Calculated properties

Q: What does DD-RSH-CAM give for copper at the antimony position (Cu_Sb) in orthorhombic Sb2Se3 [Pnma] (Wyckoff 4c, CN = 5 (Se), d_avg = 2.84 Å) (remark: this charge state isn't settled)?
A: The shortest Cu–Se bond length, q = -2 is 2.43 Å, the copper displacement from the lattice site in the -2 charge state is 0.91 Å, the shortest Cu–Se bond length, q = -4 is 2.46 Å and the copper displacement from the lattice site in the -4 charge state is 0.63 Å.